DFT results

Compound, System, Method, Remark, Result
Ti at the (11-21)[1-100] symmetric tilt grain boundary in hcp Ru, one solute atom per 0.84 nm², DFT-PBEsol, the same calculation in r2SCAN missed its lab check, segregation energy from a substitutional site in bulk Ru (negative if bound) (most stable site) -0.44 eV
bimolecular gas-phase abstraction step H + GeCl4 → GeCl3 + HCl, -, ωB97X-D3(BJ), -, "activation entropy at 298 K and 1 bar (from separated reactants, doublet path) -76.7 J/(mol K); zero-point contribution to the activation enthalpy (from separated reactants, doublet path) 2.1 kJ/mol"